Calculated properties

* HCHO* → CH₂* + O* on EtCp-precovered Ru(0001) (1.9 EtCp/nm²), slab area 1.59 × 10⁻¹⁴ cm² per cell: harmonic transition-state theory on RPBE//rev-vdW-DF2 log10 kf(200 °C) in s⁻¹ 0.1, log10 kf(300 °C) in s⁻¹ 2.4, log10 kf(400 °C) in s⁻¹ 4.1, log10 of the reverse reaction rate per site in s⁻¹ at unit coverages and 300 °C -2.4